At the PET-OMat-S (machine-learned potential) level, ordered Sc<sub>0.25</sub>In<sub>0.25</sub>Al<sub>0.5</sub>N in C2/m shows a shear modulus (Hill average) of 132.1 GPa, a Young's modulus (Hill average) of 324.6 GPa, a Poisson's ratio (Hill average) of 0.228, a longitudinal speed of sound in a polycrystal of 8.314 km/s, a transverse speed of sound in a polycrystal of 4.933 km/s and an elastic Debye temperature of 747.2 K.